gaseous CrCp(CO)2(NO)⁻, doublet, anion of: dicarbonyl(cyclopentadienyl)(nitrosyl)chromium / ωB97X-D3(BJ) / Cr partial atomic charge (Hirshfeld) 0.27 e / charge on the Cp moiety from Hirshfeld population analysis -0.36 e / Hirshfeld charge on each CO ligand -0.27 e / Hirshfeld charge on NO -0.39 e / Hirshfeld ρ_s(Cr) -0.21 / Hirshfeld spin density on the cyclopentadienyl ligand 0.04
Ag [Fm-3m], V on Ag's site at the 1/2⟨110⟩ edge dislocation, Burgers vector 1/2⟨110⟩, line along ⟨112⟩, glide plane (111), one defect per 9.9 Å of line / r2SCAN on PBEsol geometries (remark: this method missed its lab check; only the best place tried, as it's hardly bound or is repelled) / binding energy to the dislocation (positive = attractive) -0.03 eV